Within HSE06 ΔSCF on r²SCAN+rVV10 geometries, a surface Si atom (bonded to F and 2 Si, and to O of the adsorbate; 1.4 Å below the adsorbate-free surface's top heavy atom) beside reacted CO2 (inserted into a surface Si-Si bond) on F-terminated Si(100)-(2×1) (one F per dimer atom) (adsorbed at an areal density of 0.85/nm²) (remark: other products may be lower) is found to have a Si 2p3/2 core-level binding energy (CLBE, from the surface's pre-adsorption vacuum level, aligned to one measured peak) of 107.75 eV and a ΔE_B(Si 2p3/2) relative to the substrate line of 2.03 eV. an extra Ti atom in hydrogenated amorphous silicon carbonitride (SiCN:H) with 39% H (charge +2, mean over cells' lowest sites) was studied in r²SCAN (remark: the glass is a bond-switching model), where its Ti Bader charge equals 1.75 e and its net magnetic moment (spin) equals 1 μ_B. Within one-shot HSE06 on r²SCAN+rVV10 orbitals and geometries, a freestanding (111)-oriented cubic Fm-3m HfO₂ thin film with a thickness of 5 cation layers (HF adsorbed on both faces, 1 per 44 Å² on each) (remark: not checked against measurements; the film left that phase as it relaxed, and what it became depends on the search) is found to have a surface excess energy per unit area relative to the parent crystal and gaseous HF at 0 K, averaged over both sides of 0.054 J m⁻² and a total energy referenced to the bulk monoclinic (P21/c) crystal and isolated HF molecules at T = 0 K of 253.0 meV per cation. Within r²SCAN ΔSCF, an interstitial molybdenum atom in alpha-gallium(III) nitride (charge +4, atom: Mo with 5 N at 1.75 to 2.26 Å and 5 Ga at 2.44 to 2.63 Å, part of the defect) (remark: such values missed their lab check, which had only other elements; less sure, as charge may have moved towards the hole) is found to have a Mo 3d core-level binding energy shift relative to substitutional Mo on the Ga site in charge state +3 of -1.08 eV and a final-state screening term in ΔE_B(Mo 3d) relative to Mo_Ga(q = +3) of 0.22 eV. Within RPBE-D3//r²SCAN+rVV10, AlMe2Cl adsorbed on fluorinated rutile SnO2(110), with 4.7 terminal F and 4.7 bridging F per nm² (coverage 0.78 per nm², reacted: its Al on 2 F, rearranged, and in the adsorbate 1 Al-C bond opened and 1 C-C bond formed) (remark: not checked against measurements; electrons probably enter the slab's conduction band, so it's sensitive to the cell and method; depends on the slab's thickness) is found to have a reactive adsorption energy (against half a free [AlMe2Cl]2 molecule) of -2.97 eV. The reaction La-O + NH3 → La-NH2 + H-O of one molecule with one La-O bond in amorphous La2Si2O7 (at one 2.64 Å bond picked as typical, with the attacked La bonded to 8 O, and the leaving O to 1 Si and 3 La at angles of 94°, 98° and 113° to the bond) was studied in r²SCAN+rVV10 (remark: a learned potential made the glass; other bonds change too; the attacked bond doesn't fully break), where its ZPE-corrected minus uncorrected reaction energy (both measured from the free gas and the empty glass) equals 0.05 eV. an O3≡Si• dangling bond near the SiO₂/Si₀.₇₅Ge₀.₂₅(001) interface, with the Si₀.₇₅Ge₀.₂₅ pseudomorphically strained to Si (3.6 Å into the amorphous SiO2 from interface 2, total charge 0, reaction: Si-H + NH3 → Si-NH2 + H2) was studied in HSE (remark: one path at one site in one model; an end point may not be fully relaxed; the products have a lower arrangement; not checked against measurements), where its reverse reaction barrier equals 1.64 eV. Within rev-vdW-DF2//r²SCAN+rVV10, the reaction N(surface) + 3/2 F2(g) → 3 F(surface) + 1/2 N2(g) on originally bare NbN(100) in which 7.7 N per nm² were replaced by 3 F apiece (surface unit cell of 0.78 nm²) (remark: not checked against measurements; a rebuilt layer, which a real surface needn't reach; r2SCAN+rVV10's magnetism here may be an artefact; the slab may be too thin) is found to have an average reaction energy from zero to this coverage of -9.85 eV. Within ωB97M-V//r²SCAN+rVV10, the ligand transfer F* + BCl3 → Cl* + BFCl2, which hands Cl to a top Sc atom (originally bonded to 5 F; already with 2 Cl in place of as many F) on ScF₃(100) at its fivefold site (surface unit cell of 1.62 nm²) (remark: r2SCAN+rVV10 missed its lab check on barriers; a higher saddle may lie on the way; other bonds change too; the saddle covers only a later part of the step; the saddle covers only part of the step) is found to have an E_a,rev (from the adsorbed products) of 1.01 eV. Within rev-vdW-DF2//r²SCAN+rVV10, the etch step (*O)2SiF2 + HF(g) + H2O(g) → (*O)SiF3 + *OH + H2O(g) (HF breaking the Si-O back bond, with H2O as the proton's relay; once the site has reacted with 2 HF) on bare α-quartz SiO2(0001), closed by siloxane bridges (1.44 nm² cell) (remark: not checked against measurements) is found to have a pre-reaction coadsorption energy of the two molecules (negative values indicate binding) of -0.81 eV, an E_rxn (non-interacting products minus non-interacting reactants) of -0.32 eV, an energy of the separated products relative to the separated reactants for the best site found of -0.55 eV and a final-state energy relative to the separated reactants (products still adsorbed) of -0.91 eV. Within r²SCAN on r²SCAN+rVV10 geometries, a Si atom (in I2Si; bonded to 2 I, and to Co and Si of the surface) of reacted SiI4 (split into I2Si (on Co and Si) and 2 × I (on Co and Si)) on clean Si-Co-Si trilayer-terminated CoSi₂(111) (adsorbed at an areal density of 0.91/nm²) (remark: other products may be lower) is found to have a Si Bader charge (ground state) of 0.69 e, a q_Bader(Si) with the core hole (hole charge included) of -0.28 e and an adsorbate's uptake of Bader electrons in response to core ionisation (overstates the charge transfer) of 1.46. Within BEEF-vdW on rescaled rev-vdW-DF2 geometries, outward migration of H at the δ-Ni₂Si(100) surface with Ni termination (cell convention b < a < c, the least tightly bound atom in a 9.6 H/nm² overlayer (5 per cell), the others kept adsorbed, most stable site with 2.15 Å ≤ d ≤ 4.3 Å → most stable site with d ≤ 2.15 Å, d the depth) (remark: not checked against measurements; not the effective barrier, as the route passes a lower minimum that would trap the atom) is found to have an energy of the saddle point relative to the starting site, without zero-point energy of 0.38 eV.